P4/mmm FePd(100) on F-43m BAs(110) by r²SCAN+rVV10 => shortest nearest-neighbor distance across the interface 1.98 Å, interface dipole (ID) -0.71 eV